r2SCAN+rVV10 run on InGaZnO4 with an amorphous structure, reaction Zn-O + H2 → Zn-H + H-O of one molecule with one Zn-O bond, at one 1.97 Å bond picked for a low transition state, with the attacked Zn bonded to 4 O, and the leaving O to 2 Zn and 2 In at angles of 84°, 113° and 166° to the bond, with the molecule beside it, before it reacts (remark: a learned potential made the glass) finished: partial charge of the attacked zinc from Bader analysis = 1.28 e, leaving O Bader charge = -1.28 e, net Bader charge on the reacting molecule's attacking H = -0.01 e, QTAIM charge of the transferred H atom = -0.01 e